First-principles data

An In atom (neighbours O at 2.05, 2.12, 2.15 and 2.35 Å; nearest metal In at 3.25 Å; 1.46 Å from the defect) with the most spin in its sphere at an O vacancy (charge +1; the missing O was bonded to 3 In; nearest metals In at 1.5 Å, In at 1.9 Å, In at 3.4 Å, Zn at 3.5 Å and In at 3.5 Å) in amorphous In-Zn oxide (In:Zn = 2:1) was studied in r2SCAN (remark: not checked against measurements; a learned potential made the glass; it may ionize in a larger cell; this method's Ga and In couplings were 30 to 70% too small in two measured radicals; the isotropic part lacks core polarization; this form is never the stable one in HSE06), where its isotropic ¹¹⁵In hyperfine coupling equals 2166 MHz, its principal ¹¹⁵In hyperfine value (smallest in size) equals 2091 MHz, its principal ¹¹⁵In hyperfine value (middle in size) equals 2095 MHz and its principal ¹¹⁵In hyperfine value (largest in size) equals 2311 MHz. An In atom (neighbours O at 2.07, 2.10, 2.14 and 2.14 Å; nearest metal In at 3.15 Å; 4.55 Å from the defect) at an O vacancy (charge +1; the missing O was bonded to 2 Ga and 1 Zn; nearest metals Zn at 1.8 Å, Ga at 1.8 Å, Ga at 2.8 Å, Ga at 3.7 Å and In at 3.9 Å) in low-density non-crystalline InGaZnO4 (mass density 5.24 g/cm³) was studied in r2SCAN (remark: not checked against measurements; a learned potential made the glass; this method's Ga and In couplings were 30 to 70% too small in two measured radicals; the isotropic part lacks core polarization; this form is never the stable one in HSE06), where its isotropic ¹¹⁵In hyperfine coupling equals 152 MHz, its principal ¹¹⁵In hyperfine value (smallest in size) equals 150 MHz, its principal ¹¹⁵In hyperfine value (middle in size) equals 150 MHz and its principal ¹¹⁵In hyperfine value (largest in size) equals 156 MHz. Within LAK on r2SCAN geometries, an In atom (neighbours O at 2.04, 2.08, 2.10, 2.18 and 2.19 Å; nearest metal Ga at 2.99 Å; 4.67 Å from the defect) at an O vacancy holding one H (charge 0; as H on metal; the missing O was bonded to 1 In and 2 Ga; nearest metals Ga at 1.8 Å, Ga at 2.0 Å, In at 2.1 Å, Ga at 3.6 Å and Ga at 3.6 Å) in amorphous In-Ga oxide (In:Ga = 1:5) (remark: not checked against measurements; a learned potential made the glass; it may ionize in a larger cell; the isotropic part lacks core polarization; this form is never the stable one in HSE06) is found to have an isotropic ¹¹⁵In hyperfine coupling of 171 MHz, a principal ¹¹⁵In hyperfine value (smallest in size) of 170 MHz, a principal ¹¹⁵In hyperfine value (middle in size) of 171 MHz and a principal ¹¹⁵In hyperfine value (largest in size) of 172 MHz. Within r2SCAN, an In atom (neighbours O at 1.99, 2.04 and 2.10 Å; nearest metal Ga at 2.82 Å; 2.17 Å from the defect) with the most spin in its sphere at an O vacancy (charge +1; the missing O was bonded to 1 In and 2 Ga; nearest metals Ga at 1.5 Å, Ga at 2.1 Å, In at 2.2 Å, Ga at 3.4 Å and Ga at 3.4 Å) in In-Ga-O in the amorphous phase (In:Ga at. ratio 1:2) (remark: not checked against measurements; a learned potential made the glass; this method's Ga and In couplings were 30 to 70% too small in two measured radicals; the isotropic part lacks core polarization; this form is never the stable one in HSE06) is found to have an isotropic ¹¹⁵In hyperfine coupling of 1585 MHz, a principal ¹¹⁵In hyperfine value (smallest in size) of 1489 MHz, a principal ¹¹⁵In hyperfine value (middle in size) of 1492 MHz and a principal ¹¹⁵In hyperfine value (largest in size) of 1774 MHz.